At the DD-r2SCAN level, Cu on Si's site in 4H-SiC in P63mc (on the hexagonal site of Si, net spin 1 μB at charge -2 and 0 μB at charge -3) (remark: such barriers missed their lab check, and real ones can be far lower) shows a classical electron trapping barrier from configuration-coordinate potential energy curves, defect charge -2 before capture of 0.09 eV and a Marcus barrier for electron capture in charge state -2 of 0.09 eV.
According to DD-r2SCAN, interstitial H next to interstitial O in beta-Si3N4 in P63/m (net spin 0 μB at charge +1 and 1 μB at charge 0) (remark: one charge is never the lowest (negative U); such barriers missed their lab check, and real ones can be far lower) has a classical h⁺ capture barrier (CCD curve crossing, q_initial = 0) of 0.26 eV.
At the HSE06 level, an oxygen divacancy (VO–VO) in beta-Ga₂O₃ (on O bonded to 3 Ga at 1.91 Å on average and O bonded to 3 Ga at 1.87 Å on average, magnetization 1 μB per cell at charge +3 and 0 μB per cell at charge +2, not the lowest-energy form at charge +3) (remark: one charge is never the lowest (negative U); the pair isn't bound at some charges; the host also self-traps holes; such barriers missed their lab check, and real ones can be far lower) shows a classical h⁺ capture barrier (CCD curve crossing, q_initial = +2) of 0.04 eV and a Marcus barrier height for hole trapping at the defect with charge +2 of 0.06 eV.
At the r2SCAN level, a substitutional Na impurity at the Hf site (NaHf) in monoclinic HfO₂ in #14 (net magnetization 1 μB (q = 0), 0 μB (q = -1), metastable geometry for q = 0) (remark: the host also self-traps holes; from an extrapolated curve; such barriers missed their lab check, and real ones can be far lower) shows a classical h⁺ capture barrier (CCD curve crossing, q_initial = -1) of 0.13 eV and a Marcus barrier height for hole trapping at the defect with charge -1 of 0.15 eV.
At the DD-r2SCAN level, As on O's site in alpha-quartz SiO2 in P3221 (net spin 1 μB at charge 0 and 0 μB at charge -1) (remark: a lower state was found; such barriers missed their lab check, and real ones can be far lower) shows a classical electron trapping barrier from configuration-coordinate potential energy curves, defect charge 0 before capture of 1.87 eV and a Marcus barrier for electron capture in charge state 0 of 1.76 eV.
At the HSE06 level, a substitutional Pd impurity at the Si site (PdSi) in zincblende Si₀.₅Ge₀.₅ (chemically ordered alloy, total spin moment of 0 μ_B in the 0 charge state and 1 μ_B in the -1 charge state) (remark: the same atoms are lower as another defect; the spin is unsure; from an extrapolated curve; such barriers missed their lab check, and real ones can be far lower) shows a classical electron trapping barrier from configuration-coordinate potential energy curves, defect charge 0 before capture of 0.17 eV.
According to r2SCAN, the O vacancy (VO) in HfSiO₄ in #141 (overall spin moment 0 μB when the defect charge is +2, 1 μB when it is +1) (remark: one charge is never the lowest (negative U); one vibration describes it poorly; such barriers missed their lab check, and real ones can be far lower) has a classical electron trapping barrier from configuration-coordinate potential energy curves, defect charge +2 before capture of 1.05 eV, a Marcus barrier for electron capture in charge state +2 of 0.12 eV, a classical h⁺ capture barrier (CCD curve crossing, q_initial = +1) of 0.01 eV and a Marcus barrier height for hole trapping at the defect with charge +1 of 0.01 eV.
According to r2SCAN, a substitutional S impurity at the O site (SO) in bixbyite In₂O₃ in #206 (net magnetization 0 μB (q = +4), 1 μB (q = +3), metastable geometry for q = +4) (remark: the same atoms are lower as another defect; one charge is never the lowest (negative U); one vibration describes it poorly; one charge would lose its carrier to a band; the carrier changes its orbital on the way; the host also self-traps holes; such barriers missed their lab check, and real ones can be far lower) has a classical h⁺ capture barrier (CCD curve crossing, q_initial = +3) of 1.16 eV.
At the HISS level, a substitutional P impurity at the O site (PO) in InGaZnO₄ (indium gallium zinc oxide) in #10 (ordered cation arrangement, at the O site with 3 In and 1 Zn nearest neighbours, mean distance 2.12 Å, net magnetization 0 μB in charge state +7 and 1 μB in charge state +6, metastable structure in charge state +7) (remark: it has rearranged away from the named sites; one charge is never the lowest (negative U); an unsure charge correction; one vibration describes it poorly; such barriers missed their lab check, and real ones can be far lower) shows a classical h⁺ capture barrier (CCD curve crossing, q_initial = +6) of 0.02 eV.
At the DD-r2SCAN level, a N-on-Ga antisite defect (NGa) in wurtzite GaN in #186 (overall spin moment 1 μB when the defect charge is +1, 0 μB when it is 0) (remark: from an extrapolated curve; such barriers missed their lab check, and real ones can be far lower) shows a classical h⁺ capture barrier (CCD curve crossing, q_initial = 0) of 1.27 eV.
According to HISS, a Pt–Na defect pair (Pt(Si)–Naᵢ) in diamond cubic Si in #227 (overall spin moment 1 μB when the defect charge is 0, 0 μB when it is -1) (remark: the spin is unsure; such barriers missed their lab check, and real ones can be far lower) has a classical electron trapping barrier from configuration-coordinate potential energy curves, defect charge 0 before capture of 0.09 eV, a Marcus barrier for electron capture in charge state 0 of 0.06 eV and a Marcus barrier height for hole trapping at the defect with charge -1 of 1.39 eV.
At the HISS level, a vacancy of O next to interstitial H in wurtzite ZnO in P63mc (net spin 0 μB at charge +3 and 1 μB at charge +2, in a metastable form at charge +2) (remark: one charge is never the lowest (negative U); the pair isn't bound at some charges; from an extrapolated curve; such barriers missed their lab check, and real ones can be far lower) shows a classical electron trapping barrier from configuration-coordinate potential energy curves, defect charge +3 before capture of 0.00 eV, a Marcus barrier for electron capture in charge state +3 of 0.01 eV and a Marcus barrier height for hole trapping at the defect with charge +2 of 0.35 eV.
According to DD-r2SCAN, a substitutional Fe impurity (FeGe) in diamond-cubic Ge in #227 (overall spin moment 5 μB when the defect charge is -1, 4 μB when it is -2) (remark: such barriers missed their lab check, and real ones can be far lower) has a classical electron trapping barrier from configuration-coordinate potential energy curves, defect charge -1 before capture of 0.01 eV, a Marcus barrier for electron capture in charge state -1 of 0.01 eV, a classical h⁺ capture barrier (CCD curve crossing, q_initial = -2) of 2.00 eV and a Marcus barrier height for hole trapping at the defect with charge -2 of 1.76 eV.
At the DD-r2SCAN level, P on Al's site in alpha-Al2O3 in R-3c (net spin 0 μB at charge 0 and 1 μB at charge -1) (remark: from an extrapolated curve; such barriers missed their lab check, and real ones can be far lower) shows a classical electron trapping barrier from configuration-coordinate potential energy curves, defect charge 0 before capture of 0.10 eV and a Marcus barrier for electron capture in charge state 0 of 0.01 eV.
According to DD-r2SCAN, a substitutional Co impurity at the Zr site (CoZr) in monoclinic ZrO₂ (overall spin moment 4 μB when the defect charge is +1, 5 μB when it is 0) (remark: the same atoms are lower as another defect; the spin is unsure; the host also self-traps holes; from an extrapolated curve; such barriers missed their lab check, and real ones can be far lower) has a classical h⁺ capture barrier (CCD curve crossing, q_initial = 0) of 0.00 eV and a Marcus barrier height for hole trapping at the defect with charge 0 of 0.01 eV.
At the HISS level, a N-on-Al antisite defect (NAl) in wurtzite AlN (net magnetization 0 μB (q = 0), 1 μB (q = -1), metastable geometry for q = -1) (remark: a lower electronic state was found; one vibration describes it poorly; such barriers missed their lab check, and real ones can be far lower) shows a classical electron trapping barrier from configuration-coordinate potential energy curves, defect charge 0 before capture of 0.05 eV and a Marcus barrier for electron capture in charge state 0 of 0.09 eV.